P63/mcm Sc5Si3(0001) on P63/mmc Ti2AlC(0001) / r²SCAN+rVV10 / separation work: 3.56 J m⁻² / shortest interatomic distance across the interface: 2.63 Å / contact potential Vc: -0.579 eV
CdO(100) (Fm-3m)/SrTiO3(100) (Pm-3m) junction / r²SCAN+rVV10 / separation work: 1.58 J m⁻² / shortest interatomic distance across the interface: 2.12 Å / interface dipole: -1.38 eV
Fm-3m LiF(100) on Fm-3m SrS(100) / r²SCAN+rVV10 / separation work: 0.386 J m⁻² / shortest interatomic distance across the interface: 2.50 Å / interface dipole: -0.568 eV
CuI(100) (F-43m)/CdP2(100) (Pna2_1) junction / r²SCAN+rVV10 / separation work: 0.505 J m⁻² / shortest interatomic distance across the interface: 2.19 Å / interface dipole: 0.848 eV